Computed values

compound & space group & functional & incompressibility [GPa] \\
\hline
V$_{2}$Cs$_{2}$O$_{5}$ & No. 12 & r²SCAN & 53 \\
Ta$_{2}$Ho$_{3}$B$_{10}$ & No. 12 & GGA-PBE & 220 \\